DFT results

## C (carbon) (space group Fd-3m), vacancy–Sn defect pair (V_C–Sn_C), charge +1, spin 1/2, about C2h symmetry, nucleus: C with 4 C at 1.51 to 1.56 Å, 1.51 Å from the atom with the most spin, mean of 4 alike
PBEsol on HSE06 geometries results
remark: not a gapped ground state in this method
A_iso(¹³C): -4.75 MHz
¹³C anisotropic hyperfine parameter b (A∥ = a + 2b): 1.25 MHz
Voronoi atomic spin population ρ: 0.006 electrons